Simulation summary

AgInGeS3 [Cmcm] by r²SCAN → b-axis hole mass mh,b 0.44 mₑ, hole eff. mass (c direction) 0.49 mₑ, hole mass along the a-axis 1.6 mₑ
barium titanium oxide (Ba2Ti6O13) [C2/m] by r2SCAN+U → b-axis hole mass mh,b 6.0 mₑ, hole effective mass at 3° from the normal to the bc plane 39 mₑ
MgMnAs2O7 [P21/c] by r2SCAN+U → b-axis hole mass mh,b 11 mₑ
Pa2I8Cl [C2/m] by r2SCAN+rVV10 → effective mass of holes at 2° to the c-axis 6.3 mₑ
LaSbO4 [P21/c] by r²SCAN → hole effective mass at 19° from the normal to the bc plane 2.0 mₑ, b-axis hole mass mh,b 2.4 mₑ, effective mass of holes at 19° to the c-axis 3.7 mₑ
C2H6OS [P21/c] by r2SCAN+rVV10 → hole effective mass at 15° from the normal to the bc plane 11 mₑ, b-axis hole mass mh,b 36 mₑ, effective mass of holes at 15° to the c-axis 45 mₑ
zinc molybdenum oxide (ZnMo2O7) [P21] by r²SCAN → hole mass along the a-axis 1.9 mₑ, b-axis hole mass mh,b 15 mₑ
nickel protactinium oxide (Ni3PaO6) [R3] by r2SCAN+U → mh (∥ ab) 3.1 mₑ, hole eff. mass (c direction) 3.2 mₑ
Cs2RbScBr6 [Pmmn] by r2SCAN+rVV10 → hole mass along the a-axis 1.3 mₑ, hole eff. mass (c direction) 6.3 mₑ, b-axis hole mass mh,b 6.9 mₑ
C8H6N2 [P212121] by r2SCAN+rVV10 → b-axis hole mass mh,b 2.1 mₑ, hole eff. mass (c direction) 5.6 mₑ, hole mass along the a-axis 9.6 mₑ
FrTiVF6 [Imma] by r2SCAN+U → hole mass along the a-axis 2.2 mₑ, hole eff. mass (c direction) 15 mₑ, b-axis hole mass mh,b 29 mₑ
barium vanadium nitride (Ba2VN3) [Cmcm] by r²SCAN → hole eff. mass (c direction) 4.0 mₑ, b-axis hole mass mh,b 4.8 mₑ, hole mass along the a-axis 5.0 mₑ
barium aluminum selenide (BaAl2Se4) [I4/m] by r2SCAN+rVV10 → mh (∥ ab) 1.1 mₑ, hole eff. mass (c direction) 2.2 mₑ
radium europium nickel oxide (RaEu2NiO5) [Immm] by r2SCAN+U → hole mass along the a-axis 0.91 mₑ, b-axis hole mass mh,b 3.2 mₑ, hole eff. mass (c direction) 3.3 mₑ
cesium dysprosium sulfide (CsDyS2) [R-3m] by r2SCAN+rVV10 → mh (∥ ab) 0.66 mₑ, hole eff. mass (c direction) 4.7 mₑ
CsLa(SeO4)2 [P-3] by r²SCAN → mh (∥ ab) 5.4 mₑ, hole eff. mass (c direction) 4.7 mₑ